Simulation summary

single Hf atom on freestanding GaSe monolayer with one Se vacancy in the top Se layer was studied in rev-vdW-DF2 on r²SCAN+rVV10 geometries (remark: not checked against measurements; the highest hop lies on one face, not in the crossing; assumes that the spin changes freely; leaving the opening costs more; a lower state that displaces an atom of the sheet isn't counted), where its through-plane migration barrier across the sheet from the deepest site equals 2.35 eV.